SnCuBa (P4/nmm) by PBE → average volume per atom 29.4 A^3/atom